{"formula": "PdPtSi₂", "sg": "Pmc2₁", "xc": "PET-OMat-S (machine-learned potential)", "VRH shear modulus G [GPa]": 61.23, "polycrystalline Young's modulus (Hill) [GPa]": 162.8, "ν (Hill average)": 0.329, "polycrystalline longitudinal sound velocity [km/s]": 4.962, "S-wave velocity of the polycrystalline material [km/s]": 2.504, "Debye temperature from elastic constants [K]": 337.4}
{"formula": "Hf₅NbC₃N₃", "sg": "P3m1", "xc": "DFT (PBE)", "atomic volume [Å^3/atom]": 11.9}
{"formula": "ordered Al₀.₇₅Ga₀.₂₅P", "sg": "Cm", "case": "+1.2% uniaxial strain along [010]", "xc": "PET-MAD-S 1.6 (machine-learned potential)", "E_strained − E_unstrained [meV/atom]": 1.133, "σ_uniaxial (tensile > 0) [GPa]": 1.492}
{"formula": "AuGaSe₂", "sg": "P3m1", "case": "on the lattice of AuInSe2", "xc": "revPBE", "remark": "doubtful", "average band velocity magnitude at EF [10⁵ m/s]": 4.019}